Computed values

formula	symmetry	case	functional	remark	number of unpaired electrons outside 4f shells in charge state +1	number of unpaired electrons outside 4f shells in charge state 0
Ca4NiO6 (calcium nickel oxide)	R-3c, rhombohedral	Nd incorporated on the Ca sublattice, site 18e at 0.37 0 0.25	r2SCAN with HSE06 band edges	further charges may be stable	0.00	1